| formula | symmetry | theory | bulk elastic modulus [GPa] | observed |
|---|---|---|---|---|
| NaSi3BO8 | P-1 | r²SCAN+rVV10 | 78 | bulk modulus = 69 GPa (reedmergnerite, single crystal, high-pressure X-ray diffraction) |
| Y2Cu2O2(OH)SeS | R-3m, rhombohedral | r²SCAN+rVV10 | 86 | - |
| Na2Li3Fe5O10 | P21/m, monoclinic | r²SCAN+U+rVV10 | 134 | - |
| CsSc3Pt2Sn | I4/mmm, tetragonal | r²SCAN | 24 | - |
| Zr2CuN | P63/mmc | r²SCAN | 149 | - |
| CuCoVO4 | Cmcm, orthorhombic | r²SCAN+U | 139 | - |
| Os2AlSi | Fm-3m, cubic | r²SCAN | 289 | - |
| Cs2Ca6Au2PbSb3 | P4mm, tetragonal | r²SCAN+rVV10 | 29 | - |